First-principles data

trigonal ordered GaSe$_{0.5}$S$_{0.5}$ (P3m1) / r2SCAN+D4 / ΔH$_{f}$: -0.71 eV atom⁻¹
tetragonal Mg$_{2}$RuH$_{2}$ (I4/mmm) / DFT (r2SCAN) / ΔH$_{f}$: -0.28 eV atom⁻¹
monoclinic sodium hexachlorozirconate / r2SCAN+rVV10 / ΔH$_{f}$: -2.19 eV atom⁻¹ [experiment: Na2ZrCl6 (P-3m1): formation enthalpy = -1835 kJ/mol (298 K)]
orthorhombic IrBeSi (Pnma) / DFT (r2SCAN) / ΔH$_{f}$: -0.58 eV atom⁻¹
monoclinic Ho$_{2}$ZnTiO$_{6}$ (P2$_{1}$/m) / DFT-PBEsol / ΔH$_{f}$: -3.10 eV atom⁻¹
hexagonal Ca$_{3}$Tl$_{5}$Sb (P6$_{3}$/mcm) / DFT (r2SCAN) / ΔH$_{f}$: -0.40 eV atom⁻¹
tetragonal BeC$_{4}$O$_{4}$ (I$\bar{4}$) / DFT (r2SCAN) / ΔH$_{f}$: -1.02 eV atom⁻¹
Ti2TaB4 (Pmm2) / DFT (r2SCAN) / ΔH$_{f}$: -0.98 eV atom⁻¹
BeAuScS3 (P3m1) / DFT (r2SCAN) / ΔH$_{f}$: -1.31 eV atom⁻¹
orthorhombic SrHgGeSe$_{4}$ (Ama2) / r2SCAN+rVV10 / ΔH$_{f}$: -0.91 eV atom⁻¹
rhombohedral GaBiPo (R$\bar{3}$m) / r2SCAN+rVV10 / ΔH$_{f}$: -0.14 eV atom⁻¹
Li2PO2N (Cmc21) / r2SCAN+rVV10 / ΔH$_{f}$: -2.09 eV atom⁻¹